Q: What does revTPSS give for C1 Hf1 N2 W2 (#156)?
A: The atomic volume is 11 Å3/atom.

Q: What does GFN1-xTB (tight binding) give for Mo2 S7 Se1 W2 (#156) (remark: doubtful: it relaxed to a cell whose proportions differ from the given one's by over 8%)?
A: The atomic volume is 18 Å3/atom.

Task: estimate the LDA result for Nb2 Si6 Ti1 (#21).
Answer: atomic volume 14 Å3/atom

Q: What does LDA give for Mo1 Nb1 Si8 W2 (#10) ((010) in-plane biaxial strain of +0.75%)?
A: The atomic volume is 14 Å3/atom.

Q: What does GGA-PBE give for N2 Ta1 V1 (#44) (-3% uniaxial strain parallel to [010])?
A: The atomic volume is 10 Å3/atom.

Q: What does r²SCAN give for AlGaMgO4 (R3m)?
A: The atomic volume is 10 Å3/atom.

Q: What does GGA-PBE give for ordered Ge0.2Sn0.8S (#139)?
A: The atomic volume is 25 Å3/atom.

Q: What does SevenNet-0 (machine-learned potential) give for ordered SnS0.5Se0.5 (#25)?
A: The atomic volume is 27 Å3/atom.

Task: estimate the optB88-vdW result for Li5 O5 Ta1 (#12) (+0.8% uniaxial strain parallel to [100]).
Answer: atomic volume 10 Å3/atom

Task: estimate the GGA-PBEsol result for In1 K1 S1 Te1 (#25).
Answer: atomic volume 36 Å3/atom

Task: estimate the GGA-PBEsol result for Fe1 Se1 Te1 (#31) (+1.5% uniaxial strain parallel to [010]).
Answer: atomic volume 18 Å3/atom

Q: What does GGA-PBE give for Ba2 O8 Si2 Zr1 (#100) ((001) in-plane biaxial strain of +3%)?
A: The atomic volume is 16 Å3/atom.